Computed values

[rev-vdW-DF2] reaction NH* → H* + N* on N/Ti-terminated TiN(100): N-H distance in the transition state (breaking bond) = 1.32 Å, magnitude of the transition state's imaginary frequency (rigid slab) = 1277 cm-1, net Bader charge on the adsorbate in the transition state = -0.46 e, zero-point correction to the forward barrier = -0.09 eV
[PBEsol + Landauer transport] Cl-decorated Σ9 (221)[1-10] symmetric tilt grain boundary in fcc Cu, substituting for Cu, 1.3 solute atoms per nm² (remark: the same calculation in r2SCAN missed its lab check on pure metals' clean boundaries): specific resistance added to the clean boundary's = 0.184 fΩ m², specific resistance = 0.429 fΩ m², mean electron reflection probability = 32.8 %, Landauer conductance per area = 0.7655 ×10¹⁵ S/m²
[scalar-relativistic CCSD(T)] pair of neutral Br and Ba atoms in vacuum, lowest electronic state found, head-on collision, by centre-of-mass energy (remark: not checked against measurements; a point of its curve is missing; less sure, as one determinant describes the pair poorly): distance of closest approach (at 1000 eV) = 0.692 Å
[PBEsol on HSE06 geometries] beta-Si3N4, substitutional manganese on the silicon site, charge 0, spin 3/2, about Cs symmetry, nucleus: Si with 4 N at 1.72 to 1.74 Å, 3.07 Å from the atom with the most spin (remark: the isotropic part lacks core polarization): isotropic ²⁹Si hyperfine coupling a = -2.60 MHz, axial ²⁹Si hyperfine coupling b (A∥ = a + 2b) = -0.55 MHz
[HSE06 hybrid DFT] wurtzite AlN (P6_3mc, #186), substitutional boron on the aluminum site adjacent to an aluminum monovacancy, in its lowest form at each charge (remark: not checked against measurements): transition level above valence band (-2/-3) = 3.03 eV, pressure coefficient of the transition level's height above the valence band (-2/-3) = 9 meV/GPa, pressure coefficient of the transition level's depth below the conduction band (-2/-3) = 35 meV/GPa
[DFT (PBEsol)] Ga1 In1 O4 Zn1 (P2/m, #10), Fe_i diffusion, with its cations ordered, path: the lowest for long-range travel along one line, charge +2 (remark: a rival form or path lies close; not checked against measurements): migration volume (positive if pressure raises the barrier) = -3.0 Å³
[RPA+rSE@PBEsol//r²SCAN+rVV10] RuCp2 adsorbed on bare α-quartz SiO2(0001), closed by siloxane bridges, coverage 0.70 per nm², intact (remark: not checked against measurements): adsorption energy (negative if bound) = -0.41 eV
[r²SCAN+rVV10] wurtzite GaN alloyed with Sc at 58.3% of the cation sites, stress-free, one quasi-random Sc28Ga20N48 cell: lattice constant a = 3.463 Å, lattice constant c = 4.884 Å
[r²SCAN with a full core hole] amorphous oxide with a metal composition of In:Ga:Zn = 1:2:1, O atom (neighbours Ga at 1.84 Å (which has 4 O), Ga at 1.89 Å (4 O), In at 2.17 Å (5 O); 2.66 Å from the defect) at an O vacancy (charge 0; the missing O was bonded to 3 Ga; nearest metals Ga at 1.6 Å, Ga at 1.6 Å, Ga at 2.4 Å, Ga at 3.2 Å and Zn at 3.4 Å), 1 eV broadening, energy scale calibrated to ZnO's measured peak (remark: such values missed their lab check; a learned potential made the glass): onset of the O K-edge absorption (where the cross-section reaches 0.25 Mb) = 532.18 eV, centroid of the O K-edge absorption (over 528 to 548 eV) = 538.59 eV, peak energy of the O K-edge absorption (1st of 5 peaks) = 533.4 eV, peak energy of the O K-edge absorption (2nd of 5 peaks) = 535.7 eV, peak energy of the O K-edge absorption (3rd of 5 peaks) = 537.3 eV, peak energy of the O K-edge absorption (4th of 5 peaks) = 540.4 eV
[B2GP-PLYP-D3(BJ)//ωB97X-D3(BJ)] gas-phase dissociative ionization e⁻ + PdCp(allyl) → Pd(allyl)⁺ + Cp + 2 e⁻ (remark: not checked against measurements): thermochemical threshold energy at 0 K = 9.69 eV
[scalar-relativistic MP2] pair of neutral As and Ir atoms in vacuum, lowest electronic state found, head-on collision, by centre-of-mass energy (remark: not checked against measurements; lacks spin-orbit coupling, which matters here): distance of closest approach (at 1 eV) = 1.686 Å, distance of closest approach (at 3 eV) = 1.642 Å, distance of closest approach (at 10 eV) = 1.535 Å, distance of closest approach (at 30 eV) = 1.372 Å, distance of closest approach (at 100 eV) = 1.143 Å, distance of closest approach (at 300 eV) = 0.912 Å
[transition-state theory with Eckart tunneling on PW6B95-D3(BJ)//ωB97X-D3(BJ) (ωB97X-V for some structures)] the gas-phase reaction RuO4 + Si(NH2)(OSiH3)3 → RuO3(OSi(OSiH3)3)(NH2), second reactant: a molecular model of an amino group on oxide; surface modeled: silicon oxynitride (remark: not checked against measurements; one step's saddle wasn't found in DFT): log10 of the rate constant in cm³ molecule⁻¹ s⁻¹ (100 °C, high-pressure limit) = -26.6, log10 of the rate constant in cm³ molecule⁻¹ s⁻¹ (200 °C, high-pressure limit) = -24.4, log10 of the rate constant in cm³ molecule⁻¹ s⁻¹ (300 °C, high-pressure limit) = -23.0, log10 of the rate constant in cm³ molecule⁻¹ s⁻¹ (400 °C, high-pressure limit) = -21.9
[optB88-vdW//rev-vdW-DF2] reaction Co(CO)3(NO)* → Co(CO)3* + NO* on Co/Si-terminated CoSi(100) precovered with 6.8 Cl per nm², 1.17 nm² cell (remark: the same calculation in rev-vdW-DF2 missed its lab check on clean surfaces' barriers; the surface itself rearranges; the layer rearranges into a higher form than its reference, and a lower one may exist): energy of the transition state relative to the gas-phase reactant = -0.20 eV
[HSE06 hybrid DFT] an O vacancy near the interface of amorphous Al2O3 on amorphous InGaZn4O7, 3.0 Å into the amorphous Al2O3 from interface 1, at a site bonded to 3 Al (remark: one site in one model; one charge is only metastable; includes a wider rearrangement of the stack; not converged with the cell's size; this method missed its lab check): transition level above valence band of amorphous InGaZn4O7 (+1/0) = 2.57 eV, transition level below conduction band of amorphous InGaZn4O7 (+1/0) = -0.10 eV, transition level above valence band of amorphous Al2O3 (+1/0) = 2.59 eV, transition level below conduction band of amorphous Al2O3 (+1/0) = 2.85 eV
[ωB97M-V//ωB97X-D3(BJ)] gas-phase dissociative ionization e⁻ + PMe2(NHMe) → PMe(NHMe)⁺ + CH3 + 2 e⁻ (remark: not checked against measurements): thermochemical threshold energy at 0 K = 9.31 eV
[r2SCAN meta-GGA] Ga1 N1 (P6_3mc, #186), wurtzite structure, in shear on (10-10) along [0001], other stresses relaxed: strain normal to the plane (at 1.4% shear strain) = 0.0 %, strain normal to the plane (at 3.5% shear strain) = -0.1 %, strain normal to the plane (at 7% shear strain) = -0.2 %, strain normal to the plane (at 10.5% shear strain) = -0.5 %, strain normal to the plane (at 14% shear strain) = -0.8 %, strain normal to the plane (at 17.5% shear strain) = -1.3 %